Simulation summary

tetragonal Zr₂GeSiO₈ (space group I4̄), (100) plane strained biaxially by +2% by GLLB-SC → average electron effective mass 1.41 m_0
orthorhombic PTaF₈ (space group Cmmm) by r2SCAN meta-GGA (remark: doubtful) → average electron effective mass 6.83 m_0
Sc2GaN3 (space group P3m1) by DFT (PBEsol) → average electron effective mass 0.31 m_0
Mg2Zn2S3Se (space group P3m1) by revPBE → average electron effective mass 0.20 m_0
tetragonal Zn₂SSe (space group P4̄m2), (001) in-plane biaxial strain of +1.5%, no out-of-plane cell relaxation by DFT (PBE) → average electron effective mass 0.12 m_0
tetragonal GeSi₅N₈ (space group I4̄), (110) plane strained biaxially by +1% by DFT-LDA → average electron effective mass 0.67 m_0
rhombohedral LuGa₂AlO₆ (space group R3) by DFT (PBE) → average electron effective mass 0.30 m_0
trigonal GeSi₂ (space group P3̄m1) by DFT (PBEsol) (remark: doubtful: the gap is so narrow that the bands may be inverted) → average electron effective mass 0.27 m_0